Computed values

With HSE06 with spin-orbit coupling where it matters, over all directions, we obtain for Ca4CdO5 (I4/m, #87) an electron effective mass m* of 0.42 m0.

With r²SCAN+rVV10, without spin-orbit coupling, over all directions, we obtain for As2S3 (P63cm) an electron effective mass m* of 0.97 m0.

With HSE06 with spin-orbit coupling where it matters, over all directions, we obtain for Mg4CdO5 (I4/m) an electron effective mass m* of 0.34 m0.

Calculations on ZnBe3Se4 (I-42m) with r²SCAN+rVV10, without spin-orbit coupling, over all directions yield an electron effective mass m* of 0.41 m0.

With HSE06 with spin-orbit coupling where it matters, over all directions, we obtain for Cd3In3As2PSe3 (Cm) (carriers: electrons) an electron effective mass m* of 0.07 m0.

With r²SCAN+rVV10, without spin-orbit coupling, over all directions, we obtain for phenacite-type zinc orthogermanate an electron effective mass m* of 0.31 m0.

Calculations on Zn3Al4O9 (R3m, #160) with r²SCAN yield an electron effective mass m* of 0.43 m0.

Calculations on SiC2 (silicon dicarbide) (Pna2_1, #33) with r²SCAN, without spin-orbit coupling, over all directions yield an electron effective mass m* of 0.64 m0.

Calculations on CsRbAgNbS4 (C2/c, #15) with r²SCAN+rVV10 yield an electron effective mass m* of 3.95 m0.

Calculations on LiBe2BS4 (Pmn2_1, #31) with r²SCAN yield an electron effective mass m* of 0.63 m0.

Calculations on Cd2SiO4 (cadmium orthosilicate) (Fd-3m, #227) with r²SCAN+rVV10 yield an electron effective mass m* of 0.30 m0.

Calculations on Li3Zn2Be2Al3S10 (P1, #1) with r²SCAN, without spin-orbit coupling, over all directions yield an electron effective mass m* of 0.44 m0.